First-principles data

LDA run on CsInBr3 in P-1, (001) surface, 8.7 Å film finished: ionization potential (IP) = 5.9 eV
PBEsol run on Pb2CdSTe2 in P-3m1, (11-20) surface, 13.0 Å film (remark: doubtful: the cells may differ in a second way, such as a distortion that only some of them made, so their differences needn't come from the stated change) finished: ionization potential (IP) = 4.9 eV
mTASK run on imiterite (Ag2HgS2) in P2_1/c, (010)-oriented surface, d_slab = 3.9 Å finished: ionization potential (IP) = 5.0 eV
r2SCAN+D4 run on In3GaPAs3 in P3m1, (11-20) surface, 4.2 Å film finished: ionization potential (IP) = 5.7 eV
r2SCAN run on Ga2NP, (110)-oriented film, about 9 Å thick, orientation given in the ordered crystal's axes, with antimony in place of the outermost phosphorus finished: ionization potential (IP) = 5.4 eV
sX-LDA run on (11-20) ordered Na0.5Li0.5BeAs surface in P-3m1, d_slab = 5.7 Å finished: ionization potential (IP) = 5.0 eV
PBEsol run on (100) ordered CdSe0.8Te0.2 surface in I-4, d_slab = 19.5 Å finished: ionization potential (IP) = 5.5 eV
PBEsol run on (010) α-ruthenium tetraphosphide surface in P2_1/c, d_slab = 9.3 Å finished: ionization potential (IP) = 5.2 eV
HISS+SOC run on TeAsI in P2_1/m, freestanding sheet, 1L nanosheet finished: ionization potential (IP) = 6.0 eV
HSE06 run on (001) barium silicide surface in P4_332, d_slab = 15.0 Å finished: ionization potential (IP) = 3.0 eV
HSE12s run on (11-20) KScSe2 surface in R3m, d_slab = 5.9 Å finished: ionization potential (IP) = 4.8 eV
HSE06 run on (100) ordered GaP0.4Sb0.6 surface in Imm2, d_slab = 4.1 Å finished: ionization potential (IP) = 5.5 eV
r2SCAN run on (001) antiperovskite Sr3GeO surface in Pnma, d_slab = 3.5 Å finished: ionization potential (IP) = 2.5 eV
HSE03 run on ZrSnS4 in Imma, (110) surface, 5.1 Å film finished: ionization potential (IP) = 6.5 eV
HSEsol run on (010) lithium metatitanate surface in C2/c, d_slab = 4.3 Å finished: ionization potential (IP) = 7.1 eV
sX-LDA run on (001) ytterbium dibromide surface in Pnnm, d_slab = 10.6 Å (remark: 4f levels left out) finished: ionization potential (IP) = 7.3 eV